DFT results

the reaction HCOOH* → HCO* + OH* on Rh(111) precovered with 1.3 acac per nm², 1.57 nm² cell, acac: acetylacetonate by rev-vdW-DF2 (remark: this method missed its lab check on clean surfaces' barriers; the barrier may be too high, as the path starts above the reactants' lowest state; the clean surface's value is doubtful; the clean surface's cell may differ in width) → energy of the transition state less that on the clean surface, both relative to the gas -0.02 eV
reaction Ni(tmeda)Cl2* → Ni(tmeda)Cl* + Cl* on Ni/Si-terminated NiSi(111) precovered with 2.6 H per nm², 1.54 nm² cell, tmeda: tetramethylethylenediamine by r²SCAN+rVV10//rev-vdW-DF2 (remark: the same calculation in rev-vdW-DF2 missed its lab check on clean surfaces' barriers; may be bound too weakly, as this method favours another spin; it binds differently on the clean surface) → energy of the transition state less that on the clean surface, both relative to the gas 0.48 eV